Calculated properties

crystal; system; theory; remark; shortest distance from the molecule's Hf to an inhibitor's O [Å]; height of the precursor's Hf above the undisturbed layer's top heavy atom [Å]; net Bader charge of the adsorbed molecule [e]
amorphous Si3N4 with 4.3 NH2 and 4.3 NH per nm²; "tetraisopropoxohafnium adsorbed on a full inhibitor layer of acetic acid (bound by AcOH + NH2* → C2H3O2* + NH3; 4.3 per nm²), less one molecule per cell,, 1.16 nm² cell"; r²SCAN+rVV10; "crowded by its periodic images; one patch of a glass that a learned potential made; the slab has a lower form"; 2.33; 0.8; 0.00